an extra Mo atom in hydrogenated amorphous silicon carbide (SiC:H) with 42% H, charge 0, mean over cells
functional: r2SCAN
remark: the glass is a bond-switching model; a saddle is unconfirmed
net spin moment at the transition state of migration: 0 Bohr magnetons
nearest-neighbor distance of Mo at the transition state of migration: 1.82 angstrom
elastic strain energy of the glass network at the migration transition state: 5.27 eV

O-vacancy defect near the interface of an amorphous Al2O3 film on amorphous InGa3Zn2O8, 1.2 Å into the amorphous Al2O3 from interface 2, at a site bonded to 3 Al
functional: HSE06
remark: one site in one model
net magnetic moment (spin only) in charge state 0: 0.00 Bohr magnetons
shortest Al···Al separation across the vacancy, charge state 0: 2.70 angstrom

a Si dangling bond (backed by three O) near the interface of SiO2 on Si0.75Ge0.25(001) strained to Si, 3.6 Å into the amorphous SiO2 from interface 2
functional: HSE06
remark: one site in one model
net magnetic moment (spin only) in charge state -1: 0.00 Bohr magnetons
distance from the Si atom to its nearest bonded neighbor, O, in the -1 charge state: 1.73 angstrom
IAO partial charge on Si (charge state -1): 0.82 e

Si vacancy near the SiO2/4H-SiC(0001) and (000-1) interfaces, 0.7 Å into the 4H-SiC from interface 1, the Si face, (0001), of 4H-SiC against SiO2, at a site bonded to 3 C + 1 O
functional: HSE06
remark: one site in one model; its rebonding leaves an atom further out short of a bond; a broken-symmetry spin state
net magnetic moment (spin only) in charge state -1: 1 Bohr magnetons
minimum cross-vacancy O-C distance, q = -1: 2.88 angstrom
largest Hirshfeld-projected spin on any one atom, an C atom, charge state -1: 0.56 Bohr magnetons

O-vacancy defect near the interface of an amorphous HfO2 film on amorphous InGaZn4O7, 5.5 Å into the amorphous InGaZn4O7 from interface 1, at a site bonded to 1 In + 3 Zn
functional: HSE06
remark: one site in one model
net magnetic moment (spin only) in charge state +1: 1 Bohr magnetons
minimum cross-vacancy Zn-In distance, q = +1: 3.37 angstrom
largest Hirshfeld-projected spin on any one atom, an In atom, charge state +1: 0.28 Bohr magnetons

oxygen-vacancy–nitrogen complex near the amorphous SiO2/amorphous InGaZnO4 interface (model no. 2), 1.2 Å into the amorphous InGaZnO4 from interface 1
functional: HSE06
remark: one site in one model
net magnetic moment (spin only) in charge state +3: 2 Bohr magnetons
distance from the N atom to its nearest bonded neighbor, O, in the +3 charge state: 1.227 angstrom
IAO partial charge on N (charge state +3): -0.33 e
largest Hirshfeld-projected spin on any one atom, an N atom, charge state +3: 0.90 Bohr magnetons

an O vacancy with added S near the interface of amorphous Al2O3 on amorphous InGaZnO4, 0.7 Å into the amorphous InGaZnO4 from interface 2
functional: HSE06
remark: one site in one model
net magnetic moment (spin only) in charge state +1: 1 Bohr magnetons
distance from the S atom to its nearest bonded neighbor, Al, in the +1 charge state: 2.282 angstrom
IAO partial charge on S (charge state +1): -0.18 e
largest Hirshfeld-projected spin on any one atom, an S atom, charge state +1: 0.44 Bohr magnetons

Al adatom on freestanding monolayer 1T-HfSe2
functional: HSE06
remark: a carrier spreads over the cell; such sites, shapes and spins missed their lab check
net magnetic moment from spin at q = 0: 1 Bohr magnetons
nearest-neighbor Al–Se distance in charge state 0: 2.75 angstrom
height of aluminum above the surface atomic plane of the 2D layer (charge state 0): 1.72 angstrom
net atomic charge of Al from Bader analysis, charge state 0: 0.90 e

O vacancy near the Al2O3/4H-SiC(0001) interface, 3.4 Å into the amorphous Al2O3 from interface 1, the Si face, (0001), of 4H-SiC against Al2O3, at a site bonded to 3 Al
functional: HSE06
remark: one site in one model
net magnetic moment (spin only) in charge state 0: 0.00 Bohr magnetons
shortest Al···Al separation across the vacancy, charge state 0: 2.94 angstrom

O-vacancy defect near the interface of an amorphous La2O3 film on amorphous HfO2, 3.5 Å into the amorphous La2O3 from interface 2, at a site bonded to 4 La
functional: HSE06
remark: one site in one model
net magnetic moment (spin only) in charge state +1: 1 Bohr magnetons
shortest La···La separation across the vacancy, charge state +1: 3.85 angstrom
largest Hirshfeld-projected spin on any one atom, an La atom, charge state +1: 0.28 Bohr magnetons

an O vacancy with 2 N in place of 2 O beside it near the interface of amorphous HfO2 on amorphous In2O3, 2.0 Å into the amorphous HfO2 from interface 1
functional: HSE06
remark: one site in one model
net magnetic moment (spin only) in charge state +2: 0.00 Bohr magnetons

a regular Si-Si bond near the interface of SiO2 on Si(001) (model 2), 1.9 Å into the Si from interface 1, at a site bonded to 2 O + 2 Si
functional: HSE06
remark: one site in one model
net magnetic moment (spin only) in charge state +1: 1 Bohr magnetons
shortest Si···Si separation across the vacancy, charge state +1: 2.73 angstrom
largest Hirshfeld-projected spin on any one atom, an Si atom, charge state +1: 0.23 Bohr magnetons